formula; space group; system; method; remark; result
ScAgCr2O8 (scandium silver chromium oxide); I-4m2, #119; Vac_{O}^0 (3-fold site), 36-atom supercell; GGA-PBEsol; -; "total spin moment m_s of the cell 2 Bohr magnetons; maximum spin magnetic moment on a single atom 0.816 Bohr magnetons"
InGa3TeSe3; P3m1, #156; Sb_{Se} (site 2 of 3), 1 out of 12; DFT-LDA; doubtful: the moment doesn't fit the electron count, so bands are partly filled on this k-mesh; "total spin moment m_s of the cell 0.511 Bohr magnetons; maximum spin magnetic moment on a single atom 0.104 Bohr magnetons"
Li3CeSb2; P-3m1; Hg substituting for Li (7-fold site), 1 in 27; r2SCAN+SOC; doubtful: the moment doesn't fit the electron count, so bands are partly filled on this k-mesh; "total spin moment m_s of the cell 9.184 Bohr magnetons; maximum spin magnetic moment on a single atom 1.005 Bohr magnetons; maximum absolute m_orb over all atomic sites 0.208 Bohr magnetons"
layered perovskite Li2SrTa2O7; I4/mmm, #139; F_{O} (5-fold site), 1 out of 14; LAK; doubtful; "total spin moment m_s of the cell 0.250 Bohr magnetons; maximum spin magnetic moment on a single atom 0.065 Bohr magnetons"
Sc7GaN8; C2/m; neutral Sc vacancy (site 2 of 4), 32-atom cell; r2SCAN+D3(BJ)-ATM; doubtful: the moment doesn't fit the electron count, so bands are partly filled on this k-mesh; "total spin moment m_s of the cell 1.611 Bohr magnetons; maximum spin magnetic moment on a single atom 0.328 Bohr magnetons"
CdSiP2 (cadmium silicon phosphide); I-42d, #122; Mn_{Si}, 1 out of 10; PBEsol+SOC; -; "total spin moment m_s of the cell 3 Bohr magnetons; maximum spin magnetic moment on a single atom 2.976 Bohr magnetons; maximum absolute m_orb over all atomic sites 0.001 Bohr magnetons"
zinc-blende CdSe; F-43m; Ru substituting for Cd, 1 in 16; r2SCAN+D3(BJ)-ATM; -; "total spin moment m_s of the cell 2 Bohr magnetons; maximum spin magnetic moment on a single atom 1.453 Bohr magnetons"
BaZnP2O7; P-1; Lu substituting for Ba, 1 in 4; r2SCAN+D4; -; "total spin moment m_s of the cell 1 Bohr magnetons; maximum spin magnetic moment on a single atom 0.103 Bohr magnetons"
beta-nickel(II) oxalate; -; Vac_{O}^0 (2-fold site), 28-atom supercell; DFT-LDA; not the ground state; "total spin moment m_s of the cell 8 Bohr magnetons; maximum spin magnetic moment on a single atom 1.579 Bohr magnetons"
ZrSn4S7Se3; P3m1, #156; I_{Se} (site 1 of 3), 1 out of 9; DFT-LDA; doubtful; "total spin moment m_s of the cell 0.000 Bohr magnetons; maximum spin magnetic moment on a single atom 0.000 Bohr magnetons"
InGaSe2 (indium gallium selenide); P-6m2, #187; In_{Se}^0 (site 1 of 4), 48-atom supercell; r2SCAN+rVV10; doubtful; "total spin moment m_s of the cell 0.333 Bohr magnetons; maximum spin magnetic moment on a single atom 0.045 Bohr magnetons"
Heusler MnCo2Sn; -; Bi_{Sn}, 1 out of 8; GGA-PBEsol; doubtful; total spin moment m_s of the cell 41.07 Bohr magnetons
Ba2SrCaTe4 (barium strontium calcium telluride); P2/m, #10; Bi_{Te} (next to 3 Ba, 2 Ca and 1 Sr), 1 out of 16; r2SCAN meta-GGA; -; "total spin moment m_s of the cell 1 Bohr magnetons; maximum spin magnetic moment on a single atom 0.496 Bohr magnetons"
InAl4BAs6; P3m1, #156; Zn_{In}, 1 out of 4; TM; doubtful: the moment doesn't fit the electron count, so bands are partly filled on this k-mesh; "total spin moment m_s of the cell 0.556 Bohr magnetons; maximum spin magnetic moment on a single atom 0.056 Bohr magnetons"
NiAs-type MgSe; P63/mmc; neutral Mg vacancy, 36-atom cell; LAK; doubtful: the moment doesn't fit the electron count, so bands are partly filled on this k-mesh; "total spin moment m_s of the cell 1.36 Bohr magnetons; maximum spin magnetic moment on a single atom 0.117 Bohr magnetons"
Sr3TiFe2O9 (strontium titanium iron oxide); P-3m1, #164; Vac_{Sr}^0 (site 2 of 2), 45-atom supercell; HSEsol; -; "total spin moment m_s of the cell 22 Bohr magnetons; maximum spin magnetic moment on a single atom 3.964 Bohr magnetons"
InGa3Al4As8 (indium gallium aluminum arsenide); Pm, #6; Vac_{As}^0 (site 6 of 8), 64-atom supercell; r2SCAN meta-GGA; -; "total spin moment m_s of the cell 1 Bohr magnetons; maximum spin magnetic moment on a single atom 0.122 Bohr magnetons"
ScBi2S4Br; C2/m; neutral S-on-Br antisite, 48-atom cell; OFR2; -; total spin moment m_s of the cell 1 Bohr magnetons
wurtzite zinc(II) oxide; -; Pt_{Zn}, 1 out of 18; r2SCAN meta-GGA; -; "total spin moment m_s of the cell 2 Bohr magnetons; maximum spin magnetic moment on a single atom 1.050 Bohr magnetons"
Ca3NSb; P63/mmc, #194; Sn_{Sb}, 1 out of 6; vdW-DF-cx; doubtful; "total spin moment m_s of the cell 0.001 Bohr magnetons; maximum spin magnetic moment on a single atom 0.000 Bohr magnetons"
LaInOSe2; Aem2; neutral La vacancy, 30-atom cell; DFT-LDA; doubtful; "total spin moment m_s of the cell 0.000 Bohr magnetons; maximum spin magnetic moment on a single atom 0.000 Bohr magnetons"
Mg2Ge3O8; P63mc; Cu substituting for Mg (4-fold site), 1 in 4; LDA+U; -; "total spin moment m_s of the cell 1 Bohr magnetons; maximum spin magnetic moment on a single atom 0.572 Bohr magnetons"
CuInSiTe4; I-4, #82; Mn_{Cu}, 1 out of 5; DFT-LDA; doubtful: the moment doesn't fit the electron count, so bands are partly filled on this k-mesh; "total spin moment m_s of the cell 4.739 Bohr magnetons; maximum spin magnetic moment on a single atom 4.525 Bohr magnetons"
ScGaO3 (scandium gallium oxide); R3, #146; Sn_{Sc} (site 1 of 2), 1 out of 8; AM05; -; "total spin moment m_s of the cell 0.927 Bohr magnetons; maximum spin magnetic moment on a single atom 0.326 Bohr magnetons"
intermetallic CrAl7; Fm-3m, #225; Cr_{Al}^0 (next to 12 Al), 32-atom supercell; r2SCAN meta-GGA; doubtful; total spin moment m_s of the cell 16.08 Bohr magnetons
Cs2K2HgAs2; R-3m; neutral K vacancy, 28-atom cell; GGA-PBEsol; doubtful; "total spin moment m_s of the cell 0.249 Bohr magnetons; maximum spin magnetic moment on a single atom 0.021 Bohr magnetons"
CdZn3S3Se; Pmm2, #25; As_{Se}, 1 out of 4; r2SCAN+D3(BJ); doubtful; "total spin moment m_s of the cell 0.260 Bohr magnetons; maximum spin magnetic moment on a single atom 0.061 Bohr magnetons"
CuAlSe2; P42/m; neutral Al-on-Se antisite, 32-atom cell; r2SCAN+D3(BJ)-ATM; -; "total spin moment m_s of the cell 1 Bohr magnetons; maximum spin magnetic moment on a single atom 0.087 Bohr magnetons"
H6PNO4; I-42d; Si substituting for P, 1 in 4; GGA-PBEsol; -; total spin moment m_s of the cell 1 Bohr magnetons
CaMnF6 (calcium manganese fluoride); R-3, #148; Sn_{Ca}, 1 out of 4; mBEEF; -; "total spin moment m_s of the cell 14 Bohr magnetons; maximum spin magnetic moment on a single atom 3.420 Bohr magnetons"
LaSe2 (lanthanum diselenide); C2/m, #12; Sb_{Se} (next to 4 La and 1 Se), 1 out of 16; r2SCAN meta-GGA; -; "total spin moment m_s of the cell 1 Bohr magnetons; maximum spin magnetic moment on a single atom 0.260 Bohr magnetons"
NaAuO2; Cmcm; Co substituting for Au, 1 in 8; HLE16; -; "total spin moment m_s of the cell 2 Bohr magnetons; maximum spin magnetic moment on a single atom 1.664 Bohr magnetons"